Computed values

monoclinic zirconium(IV) oxide [P2₁/c, no. 14], Fe-for-Zr substitution (Fe_{Zr}), charge +1, spin 5/2, about C1 symmetry, nucleus: Zr with 7 O at 2.04 to 2.29 Å, 3.15 Å from the atom with the most spin
functional: PBEsol on HSE06 geometries
remark: hardly checked against measurements for such a metal; not a gapped ground state in this method; the isotropic part lacks core polarization
⁹¹Zr dipolar hyperfine term T (A∥ = a_iso + 2T): -0.60 MHz